Simulation summary

the reaction CC(O)O* → CO2* + C* on Mo(321) by harmonic transition-state theory on rev-vdW-DF2 (remark: this method missed its lab check on barriers; the saddle has no imaginary mode on a rigid slab; the barrier may be too low, as DFT didn't follow the whole path) → log10 of the forward rate constant in s⁻¹ (200 °C) 3.3, log10 of the forward rate constant in s⁻¹ (300 °C) 5.0, log10 of the forward rate constant in s⁻¹ (400 °C) 6.2, log10 of the backward rate constant in s⁻¹ (300 °C, per site at unit coverages) 4.7
reaction Mo((CH3)3CN)2(CH3NCH2)(N(CH3)2)* → Mo((CH3)3CN)2(N(CH3)2)* + CH3NCH2* on Si-terminated tetragonal MoSi2(112) by harmonic transition-state theory on rev-vdW-DF2 (remark: this method missed its lab check on barriers) → log10 of the forward rate constant in s⁻¹ (200 °C) 9.5, log10 of the forward rate constant in s⁻¹ (300 °C) 10.1, log10 of the forward rate constant in s⁻¹ (400 °C) 10.6, log10 of the backward rate constant in s⁻¹ (300 °C, per site at unit coverages) -0.6
the reaction Ir(cyclo[CCH2CH2CHCHCH2CH2CH])(MeCp)* → Ir(MeCp)* + cyclo[CCH2CH2CHCHCH2CH2CH]* on Ir(111) by harmonic transition-state theory on rev-vdW-DF2 (remark: this method missed its lab check on barriers; only an estimate, as no saddle converged) → log10 of the forward rate constant in s⁻¹ (200 °C) -4.5, log10 of the forward rate constant in s⁻¹ (300 °C) -1.2, log10 of the forward rate constant in s⁻¹ (400 °C) 1.1, log10 of the backward rate constant in s⁻¹ (300 °C, per site at unit coverages) -2.5
decomposition of Al(CH3CH(CH2)CH3)2* to Al(CH3CH(CH2)CH3)* and CH3CH(CH2)CH3* on the Al/Rh-terminated (110) surface of RhAl by harmonic transition-state theory on optB88-vdW//rev-vdW-DF2 (remark: the same calculation in rev-vdW-DF2 missed its lab check on barriers) → log10 of the forward rate constant in s⁻¹ (200 °C) 7.5, log10 of the forward rate constant in s⁻¹ (300 °C) 8.4, log10 of the forward rate constant in s⁻¹ (400 °C) 9.0, log10 of the backward rate constant in s⁻¹ (300 °C, per site at unit coverages) 9.5
loss of H from cyclo[C(C(CH2)2)CH(O)CHC(CH)CHCH]* to the surface, giving cyclo[C(C(CH2)2)CH(O)CHC(C)CHCH]* + H*, on Ru(0001) by harmonic transition-state theory on r2SCAN+rVV10//rev-vdW-DF2 (remark: the same calculation in rev-vdW-DF2 missed its lab check on barriers) → log10 of the forward rate constant in s⁻¹ (200 °C) 10.6, log10 of the forward rate constant in s⁻¹ (300 °C) 11.0, log10 of the forward rate constant in s⁻¹ (400 °C) 11.4, log10 of the backward rate constant in s⁻¹ (300 °C, per site at unit coverages) 7.7
Al(C2H5)2I(ads) → Al(C2H5)I(ads) + C2H5(ads) on mixed-terminated (Al/Sc) Al3Sc(111) by harmonic transition-state theory on RPBE//rev-vdW-DF2 (remark: an adsorbate has partly split) → log10 of the forward rate constant in s⁻¹ (200 °C) 4.5, log10 of the forward rate constant in s⁻¹ (300 °C) 5.9, log10 of the forward rate constant in s⁻¹ (400 °C) 6.8
dissociation of SiHN(C(CH3)(NCH3))(CH3)* into SiN(C(CH3)(NCH3))(CH3)* and H* on Co(0001) by harmonic transition-state theory on optB88-vdW//rev-vdW-DF2 (remark: the same calculation in rev-vdW-DF2 missed its lab check on barriers) → log10 of the forward rate constant in s⁻¹ (200 °C) 8.8, log10 of the forward rate constant in s⁻¹ (300 °C) 9.5, log10 of the forward rate constant in s⁻¹ (400 °C) 10.0, log10 of the backward rate constant in s⁻¹ (300 °C, per site at unit coverages) 7.6
dissociation of adsorbed AlCl3 into AlCl2* and Cl* on Al-terminated Al3Ta(110) by harmonic transition-state theory on optB88-vdW//rev-vdW-DF2 (remark: the same calculation in rev-vdW-DF2 missed its lab check on barriers) → log10 of the forward rate constant in s⁻¹ (200 °C) 7.5, log10 of the forward rate constant in s⁻¹ (300 °C) 8.5, log10 of the forward rate constant in s⁻¹ (400 °C) 9.2, log10 of the backward rate constant in s⁻¹ (300 °C, per site at unit coverages) 12.1, log10 of the reaction probability per collision from the gas (300 °C) 0.0
splitting of adsorbed CH3CHCHC into adsorbed CH2CHCHC and one hydrogen adatom on the silicon-terminated (210) face of TiSi (axis lengths b < c < a) by harmonic transition-state theory on rev-vdW-DF2 (remark: this method missed its lab check on barriers) → log10 of the forward rate constant in s⁻¹ (200 °C) 3.8, log10 of the forward rate constant in s⁻¹ (300 °C) 5.3, log10 of the forward rate constant in s⁻¹ (400 °C) 6.3, log10 of the backward rate constant in s⁻¹ (300 °C, per site at unit coverages) 8.3
CH3C(O)CHC(CH2)O* dissociation to CH3CCHC(CH2)O* and O* on the Co/Si-terminated CoSi(100) surface with 15.4 preadsorbed Si atoms per nm², lateral cell area: 1.17 nm² by harmonic transition-state theory on optB88-vdW//rev-vdW-DF2 (remark: the same calculation in rev-vdW-DF2 missed its lab check on clean surfaces' barriers; the surface itself rearranges; an adsorbed state may be short-lived; the layer rearranges into a higher form than its reference, and a lower one may exist) → log10 of the forward rate constant in s⁻¹ (200 °C) 9.7, log10 of the forward rate constant in s⁻¹ (300 °C) 10.3, log10 of the forward rate constant in s⁻¹ (400 °C) 10.7
formation of SiH3SiH2* and HCl* from Si2H6* and Cl* on the Si-terminated (021) surface of C49-TiSi2 (lattice constants a < c < b) by harmonic transition-state theory on r2SCAN+rVV10//rev-vdW-DF2 (remark: the same calculation in rev-vdW-DF2 missed its lab check on barriers; DFT didn't follow the whole path) → log10 of the forward rate constant in s⁻¹ (200 °C, per site at unit coverages) 3.9, log10 of the forward rate constant in s⁻¹ (300 °C, per site at unit coverages) 5.4, log10 of the forward rate constant in s⁻¹ (400 °C, per site at unit coverages) 6.5, log10 of the backward rate constant in s⁻¹ (300 °C, per site at unit coverages) 9.6
β-Mo2N(001) surface reaction MoO2(NH)Br(ad) + H(ad) → MoO2(NH)(ad) + HBr(ad) (Mo/N termination) by harmonic transition-state theory on optB88-vdW//rev-vdW-DF2 (remark: the same calculation in rev-vdW-DF2 missed its lab check on barriers; the program warned about an electronic state; only an estimate, as no saddle converged) → log10 of the forward rate constant in s⁻¹ (200 °C, per site at unit coverages) -15.7, log10 of the forward rate constant in s⁻¹ (300 °C, per site at unit coverages) -10.3, log10 of the forward rate constant in s⁻¹ (400 °C, per site at unit coverages) -6.6
splitting of adsorbed CH4 into adsorbed CH3 and one hydrogen adatom on the silicon-terminated (210) face of HfSi (axis lengths b < c < a) by harmonic transition-state theory on rev-vdW-DF2 (remark: this method missed its lab check on barriers) → log10 of the forward rate constant in s⁻¹ (200 °C) 2.1, log10 of the forward rate constant in s⁻¹ (300 °C) 3.9, log10 of the forward rate constant in s⁻¹ (400 °C) 5.1, log10 of the backward rate constant in s⁻¹ (300 °C, per site at unit coverages) 9.2, log10 of the reaction probability per collision from the gas (300 °C) -8.0
dissociation of adsorbed CH3CH(CH3)NCCH3 into CH3C(CH3)NCCH3* and H* on Si-terminated CoSi2(111) by harmonic transition-state theory on r2SCAN+rVV10//rev-vdW-DF2 (remark: the same calculation in rev-vdW-DF2 missed its lab check on barriers) → log10 of the forward rate constant in s⁻¹ (200 °C) -0.9, log10 of the forward rate constant in s⁻¹ (300 °C) 1.4, log10 of the forward rate constant in s⁻¹ (400 °C) 3.1, log10 of the backward rate constant in s⁻¹ (300 °C, per site at unit coverages) 5.5
reaction of Al(N(CH3)2)3* with CuCl* to form Al(N(CH3)2)3Cl* and Cu* on aluminum-terminated θ-CuAl2(001) by harmonic transition-state theory on r2SCAN+rVV10//rev-vdW-DF2 (remark: the same calculation in rev-vdW-DF2 missed its lab check on barriers; the surface itself rearranges) → log10 of the forward rate constant in s⁻¹ (200 °C, per site at unit coverages) 3.4, log10 of the forward rate constant in s⁻¹ (300 °C, per site at unit coverages) 4.9, log10 of the forward rate constant in s⁻¹ (400 °C, per site at unit coverages) 5.9, log10 of the backward rate constant in s⁻¹ (300 °C, per site at unit coverages) 3.1
CH2CNC(a) → CH2C(a) + CN(a) on the rhodium (111) surface by harmonic transition-state theory on r2SCAN+rVV10//rev-vdW-DF2 (remark: the same calculation in rev-vdW-DF2 missed its lab check on barriers; the slab's lower magnetic state isn't used) → log10 of the forward rate constant in s⁻¹ (200 °C) 7.6, log10 of the forward rate constant in s⁻¹ (300 °C) 8.7, log10 of the forward rate constant in s⁻¹ (400 °C) 9.4, log10 of the backward rate constant in s⁻¹ (300 °C, per site at unit coverages) 2.5
dissociation of adsorbed CH3CH2C into CH3CHC* and H* on Al-terminated RuAl(100) by harmonic transition-state theory on rev-vdW-DF2 (remark: this method missed its lab check on barriers) → log10 of the forward rate constant in s⁻¹ (200 °C) 7.9, log10 of the forward rate constant in s⁻¹ (300 °C) 8.8, log10 of the forward rate constant in s⁻¹ (400 °C) 9.4, log10 of the backward rate constant in s⁻¹ (300 °C, per site at unit coverages) 8.4
C–H bond cleavage in chemisorbed CH, leaving C and H adatoms on Cu(111) by harmonic transition-state theory on optB88-vdW//rev-vdW-DF2 (remark: the same calculation in rev-vdW-DF2 missed its lab check on barriers) → log10 of the forward rate constant in s⁻¹ (200 °C) -6.3, log10 of the forward rate constant in s⁻¹ (300 °C) -2.9, log10 of the forward rate constant in s⁻¹ (400 °C) -0.5, log10 of the backward rate constant in s⁻¹ (300 °C, per site at unit coverages) 7.9
scission of CH3C(CH3)O* into CH3CCH3* and O* on γ-TiAl(110) terminated by Al by harmonic transition-state theory on r2SCAN+rVV10//rev-vdW-DF2 (remark: the same calculation in rev-vdW-DF2 missed its lab check on barriers; the slab's lower magnetic state isn't used) → log10 of the forward rate constant in s⁻¹ (200 °C) 11.7, log10 of the forward rate constant in s⁻¹ (300 °C) 12.0, log10 of the forward rate constant in s⁻¹ (400 °C) 12.3, log10 of the reaction probability per collision from the gas (300 °C) 0.0
the reaction SiF2* → SiF* + F* on Si-terminated NiSi2(111) by harmonic transition-state theory on rev-vdW-DF2 (remark: this method missed its lab check on barriers) → log10 of the forward rate constant in s⁻¹ (200 °C) 6.0, log10 of the forward rate constant in s⁻¹ (300 °C) 7.2, log10 of the forward rate constant in s⁻¹ (400 °C) 8.0, log10 of the backward rate constant in s⁻¹ (300 °C, per site at unit coverages) 6.6, log10 of the reaction probability per collision from the gas (300 °C) 0.0
the reaction Pt(acac)* → Pt* + acac* on Pt(111), acac: acetylacetonate by harmonic transition-state theory on RPBE//rev-vdW-DF2 → log10 of the forward rate constant in s⁻¹ (200 °C) -3.0, log10 of the forward rate constant in s⁻¹ (300 °C) -0.4, log10 of the forward rate constant in s⁻¹ (400 °C) 1.5, log10 of the backward rate constant in s⁻¹ (300 °C, per site at unit coverages) 13.1
surface reaction Ta(HF)(NH)F4* → Ta(NH)F4* + HF* on the N termination of ε-phase TaN(10-11) by harmonic transition-state theory on optB88-vdW//rev-vdW-DF2 (remark: the same calculation in rev-vdW-DF2 missed its lab check on barriers; a bond is so stretched that an adsorbate may be little more than its pieces; freeing the products takes more than this barrier; no saddle was found on the path; a reactant or product has no intact minimum) → log10 of the forward rate constant in s⁻¹ (200 °C) 12.8, log10 of the forward rate constant in s⁻¹ (300 °C) 13.0, log10 of the forward rate constant in s⁻¹ (400 °C) 13.1
reaction Ru(acac)(CO)* → Ru(CO)* + acac* on Ru/Si-terminated CsCl-type RuSi(110), acac: acetylacetonate by harmonic transition-state theory on RPBE//rev-vdW-DF2 → log10 of the forward rate constant in s⁻¹ (200 °C) 4.9, log10 of the forward rate constant in s⁻¹ (300 °C) 6.4, log10 of the forward rate constant in s⁻¹ (400 °C) 7.5, log10 of the backward rate constant in s⁻¹ (300 °C, per site at unit coverages) 13.1
reaction Ni(dmap)* → Ni(CH3N(CH3)CHCH(CH3)O)* + H* on Ni/Si-terminated NiSi(111), dmap: 1-dimethylamino-2-propoxide by harmonic transition-state theory on optB88-vdW//rev-vdW-DF2 (remark: the same calculation in rev-vdW-DF2 missed its lab check on barriers) → log10 of the forward rate constant in s⁻¹ (200 °C) -3.3, log10 of the forward rate constant in s⁻¹ (300 °C) -0.4, log10 of the forward rate constant in s⁻¹ (400 °C) 1.6, log10 of the backward rate constant in s⁻¹ (300 °C, per site at unit coverages) 0.3